Ga4SiS4(201) slab (space group Pa-3, cubic)
functional: r²SCAN
E_surf: 0.73 J m-2

HgBiO2Cl(101) slab (space group P21/m, monoclinic)
functional: r2SCAN+rVV10
E_surf: 0.48 J m-2

Na8Si7O18(10-10) slab (space group R-3m, rhombohedral)
functional: r²SCAN
E_surf: 2.06 J m-2

ZrMnI6(11-20) slab (space group P-31c, trigonal)
functional: r2SCAN+rVV10
E_surf: 0.24 J m-2

Ni2MgP(101) slab (space group Pnma, orthorhombic), no spin
functional: r²SCAN
E_surf: 1.33 J m-2

ZnEuGe(0001) slab (space group P63/mmc, hexagonal)
functional: r2SCAN+rVV10
E_surf: 1.25 J m-2

CoFe4(130) slab (space group I4/m, tetragonal)
functional: r²SCAN
E_surf: 2.71 J m-2

CuCaAs(10-12) slab (space group P63/mmc, hexagonal)
functional: r²SCAN
E_surf: 0.92 J m-2

InBF4 (indium(I) tetrafluoroborate) (space group Pnma, orthorhombic), (101) facet
functional: r²SCAN
remark: perhaps lowered by a distortion
E_surf: 0.08 J m-2

ZnY3C3(201) slab (space group P4/mmm, tetragonal)
functional: r2SCAN+D4
remark: perhaps lowered by a distortion
E_surf: 1.48 J m-2

MoTaTi(001) slab (space group C2/m, monoclinic)
functional: r2SCAN+rVV10
E_surf: 2.93 J m-2

AlCuZr4(211) slab (space group I422, tetragonal)
functional: r²SCAN
E_surf: 1.78 J m-2